Simulation summary

r2SCAN predicts that Sr$_{2}$MgSnO$_{5}$ (Cmc2$_{1}$, #36) has a wavenumber of the most intense infrared band of 377 cm-1, an integrated IR intensity (strongest peak) of 802 km/mol, an IR intensity summed over all modes of 5515 km/mol and a wavenumber of the highest-lying longitudinal polar phonon of 639 cm-1.
r2SCAN+U and HSE06 gives NiGaAlO$_{4}$ (Imma, #74) a wavenumber of the most intense infrared band of 622 cm-1, an integrated IR intensity (strongest peak) of 602 km/mol, an IR intensity summed over all modes of 4539 km/mol and a wavenumber of the highest-lying longitudinal polar phonon of 804 cm-1.
r2SCAN+rVV10 and r2SCAN gives zinc-blende InP (F-43m) a wavenumber of the most intense infrared band of 300 cm-1, an integrated IR intensity (strongest peak) of 788 km/mol, an IR intensity summed over all modes of 788 km/mol and a wavenumber of the highest-lying longitudinal polar phonon of 342 cm-1. When it is measured, the zone-centre LO phonon is 43 meV, or 347 cm⁻¹ (low temperature, photoluminescence phonon replicas).
r2SCAN gives apatite-type Ba$_{5}$V$_{3}$O$_{12}$F a wavenumber of the most intense infrared band of 791 cm-1, an integrated IR intensity (strongest peak) of 5771 km/mol, an IR intensity summed over all modes of 12799 km/mol and a wavenumber of the highest-lying longitudinal polar phonon of 895 cm-1.
r2SCAN gives ScGe$_{2}$TaO$_{8}$ (I$\bar{4}$m2, #119) a wavenumber of the most intense infrared band of 712 cm-1, an integrated IR intensity (strongest peak) of 4473 km/mol, an IR intensity summed over all modes of 11742 km/mol and a wavenumber of the highest-lying longitudinal polar phonon of 913 cm-1.
r2SCAN and HSE06 gives MnTiS$_{3}$ (R$\bar{3}$, #148) a wavenumber of the most intense infrared band of 244 cm-1, an integrated IR intensity (strongest peak) of 2550 km/mol, an IR intensity summed over all modes of 6629 km/mol and a wavenumber of the highest-lying longitudinal polar phonon of 403 cm-1.
r2SCAN and PBEsol predicts that GdBi$_{2}$O$_{4}$I (P4/mmm, #123) has a wavenumber of the most intense infrared band of 254 cm-1, an integrated IR intensity (strongest peak) of 5016 km/mol, an IR intensity summed over all modes of 7708 km/mol and a wavenumber of the highest-lying longitudinal polar phonon of 499 cm-1.
r2SCAN+U and HSE06 predicts that BaSrNi$_{4}$V$_{4}$O$_{16}$ (I$\bar{4}$c2, #120) has a wavenumber of the most intense infrared band of 767 cm-1, an integrated IR intensity (strongest peak) of 6816 km/mol, an IR intensity summed over all modes of 19613 km/mol and a wavenumber of the highest-lying longitudinal polar phonon of 915 cm-1.
r2SCAN+rVV10 and r2SCAN gives SrHgGeSe4 (Ama2) a wavenumber of the most intense infrared band of 297 cm-1, an integrated IR intensity (strongest peak) of 127 km/mol, an IR intensity summed over all modes of 1248 km/mol and a wavenumber of the highest-lying longitudinal polar phonon of 306 cm-1.
r2SCAN predicts that potassium diuranate (K$_{2}$U$_{2}$O$_{7}$) (P2$_{1}$/c, #14) has a wavenumber of the most intense infrared band of 757 cm-1, an integrated IR intensity (strongest peak) of 2160 km/mol, an IR intensity summed over all modes of 9107 km/mol and a wavenumber of the highest-lying longitudinal polar phonon of 876 cm-1.
r2SCAN predicts that Li$_{8}$N$_{2}$Se (I4$_{1}$md, #109) has a wavenumber of the most intense infrared band of 455 cm-1, an integrated IR intensity (strongest peak) of 1973 km/mol, an IR intensity summed over all modes of 6053 km/mol and a wavenumber of the highest-lying longitudinal polar phonon of 713 cm-1.
PBEsol+U gives La2NiO4 (I4/mmm) a wavenumber of the most intense infrared band of 250 cm-1, an integrated IR intensity (strongest peak) of 2252 km/mol, an IR intensity summed over all modes of 5787 km/mol and a wavenumber of the highest-lying longitudinal polar phonon of 710 cm-1.
r2SCAN predicts that BaZn(CO$_{3}$)F$_{2}$ (P6$_{3}$/m, #176) has a wavenumber of the most intense infrared band of 1457 cm-1, an integrated IR intensity (strongest peak) of 2819 km/mol, an IR intensity summed over all modes of 4171 km/mol and a wavenumber of the highest-lying longitudinal polar phonon of 1541 cm-1.
r2SCAN gives half-Heusler ZrCoSb a wavenumber of the most intense infrared band of 233 cm-1, an integrated IR intensity (strongest peak) of 1547 km/mol, an IR intensity summed over all modes of 1642 km/mol and a wavenumber of the highest-lying longitudinal polar phonon of 288 cm-1.
r2SCAN+U and HSE06 gives SrCaFe(PO$_{4}$)$_{2}$ (P$\bar{1}$, #2) a wavenumber of the most intense infrared band of 1093 cm-1, an integrated IR intensity (strongest peak) of 952 km/mol, an IR intensity summed over all modes of 8209 km/mol and a wavenumber of the highest-lying longitudinal polar phonon of 1160 cm-1.
r2SCAN predicts that α-tellurium dioxide has a wavenumber of the most intense infrared band of 584 cm-1, an integrated IR intensity (strongest peak) of 939 km/mol, an IR intensity summed over all modes of 3574 km/mol and a wavenumber of the highest-lying longitudinal polar phonon of 800 cm-1.
r2SCAN+U and HSE06 predicts that BaMoF5 (C2/c) has a wavenumber of the most intense infrared band of 477 cm-1, an integrated IR intensity (strongest peak) of 724 km/mol, an IR intensity summed over all modes of 2059 km/mol and a wavenumber of the highest-lying longitudinal polar phonon of 597 cm-1.
r2SCAN+rVV10 and r2SCAN gives Sr$_{2}$MgSbAs (Cmc2$_{1}$, #36) a wavenumber of the most intense infrared band of 258 cm-1, an integrated IR intensity (strongest peak) of 247 km/mol, an IR intensity summed over all modes of 1275 km/mol and a wavenumber of the highest-lying longitudinal polar phonon of 280 cm-1.
r2SCAN gives Nd3CuGeS7 (P63) a wavenumber of the most intense infrared band of 247 cm-1, an integrated IR intensity (strongest peak) of 1842 km/mol, an IR intensity summed over all modes of 4684 km/mol and a wavenumber of the highest-lying longitudinal polar phonon of 437 cm-1.
r2SCAN and HSE06 predicts that LuCu$_{2}$O$_{4}$ (I4$_{1}$/a, #88) has a wavenumber of the most intense infrared band of 503 cm-1, an integrated IR intensity (strongest peak) of 1052 km/mol, an IR intensity summed over all modes of 3140 km/mol and a wavenumber of the highest-lying longitudinal polar phonon of 649 cm-1.
r2SCAN gives ScInS$_{2}$ (P6$_{3}$/mmc, #194) a wavenumber of the most intense infrared band of 222 cm-1, an integrated IR intensity (strongest peak) of 1987 km/mol, an IR intensity summed over all modes of 3140 km/mol and a wavenumber of the highest-lying longitudinal polar phonon of 367 cm-1.
r2SCAN predicts that barium disilicate (BaSi$_{2}$O$_{5}$) (C2/c, #15) has a wavenumber of the most intense infrared band of 1000 cm-1, an integrated IR intensity (strongest peak) of 643 km/mol, an IR intensity summed over all modes of 5399 km/mol and a wavenumber of the highest-lying longitudinal polar phonon of 1182 cm-1.
r2SCAN+rVV10 and r2SCAN predicts that Mg$_{3}$Te$_{2}$Se (Cc, #9) has a wavenumber of the most intense infrared band of 244 cm-1, an integrated IR intensity (strongest peak) of 260 km/mol, an IR intensity summed over all modes of 1632 km/mol and a wavenumber of the highest-lying longitudinal polar phonon of 311 cm-1.
r2SCAN+rVV10 and r2SCAN gives C$_{12}$H$_{6}$N$_{4}$O$_{2}$Zn (Pc, #7) a wavenumber of the most intense infrared band of 1437 cm-1, an integrated IR intensity (strongest peak) of 653 km/mol, an IR intensity summed over all modes of 4669 km/mol and a wavenumber of the highest-lying longitudinal polar phonon of 3192 cm-1.
r2SCAN+rVV10 and r2SCAN predicts that Sr3PN (Pm-3m) has a wavenumber of the most intense infrared band of 293 cm-1, an integrated IR intensity (strongest peak) of 3394 km/mol, an IR intensity summed over all modes of 5594 km/mol and a wavenumber of the highest-lying longitudinal polar phonon of 408 cm-1.
r2SCAN+U and HSE06 gives monoclinic iron(III) niobate (P2/c, #13) a wavenumber of the most intense infrared band of 570 cm-1, an integrated IR intensity (strongest peak) of 1827 km/mol, an IR intensity summed over all modes of 9605 km/mol and a wavenumber of the highest-lying longitudinal polar phonon of 847 cm-1.
r2SCAN predicts that ilmenite-type MgSnO3 (R-3) has a wavenumber of the most intense infrared band of 344 cm-1, an integrated IR intensity (strongest peak) of 947 km/mol, an IR intensity summed over all modes of 3223 km/mol and a wavenumber of the highest-lying longitudinal polar phonon of 693 cm-1.
r2SCAN+rVV10 and r2SCAN predicts that BaB$_{2}$Se$_{4}$ (Cc, #9) has a wavenumber of the most intense infrared band of 773 cm-1, an integrated IR intensity (strongest peak) of 353 km/mol, an IR intensity summed over all modes of 1801 km/mol and a wavenumber of the highest-lying longitudinal polar phonon of 792 cm-1.
r2SCAN+U and HSE06 predicts that Ba3Co3(TeO6)(PO4)2 (P321) has a wavenumber of the most intense infrared band of 989 cm-1, an integrated IR intensity (strongest peak) of 2469 km/mol, an IR intensity summed over all modes of 14224 km/mol and a wavenumber of the highest-lying longitudinal polar phonon of 1097 cm-1.
r2SCAN+rVV10 and r2SCAN gives AsS$_{2}$ (C2, #5) a wavenumber of the most intense infrared band of 313 cm-1, an integrated IR intensity (strongest peak) of 98.1 km/mol, an IR intensity summed over all modes of 566 km/mol and a wavenumber of the highest-lying longitudinal polar phonon of 493 cm-1.
r2SCAN gives monoclinic SrBiO$_{3}$ a wavenumber of the most intense infrared band of 249 cm-1, an integrated IR intensity (strongest peak) of 630 km/mol, an IR intensity summed over all modes of 5089 km/mol and a wavenumber of the highest-lying longitudinal polar phonon of 540 cm-1.
r2SCAN+rVV10 and r2SCAN gives beryllium hypophosphite (Be(H$_{2}$PO$_{2}$)$_{2}$) (P4$_{1}$2$_{1}$2, #92) a wavenumber of the most intense infrared band of 1161 cm-1, an integrated IR intensity (strongest peak) of 805 km/mol, an IR intensity summed over all modes of 5217 km/mol and a wavenumber of the highest-lying longitudinal polar phonon of 2483 cm-1.